Simulation summary

B1 LiCl
functional: r²SCAN
calculated density: 2.133 g/cc
average distance from each atom to its closest neighbor: 2.546 Å
unit-cell edge length a: 5.092 Å
avg. NN distance at the Li site (6 neighbors): 2.546 Å
measured: density = 2.07 g/cm³ (rock-salt), a = 5.14 Å (rock-salt, 323 K, salt in PDMS foam, dry N2, partly dehydrated, in situ XRD)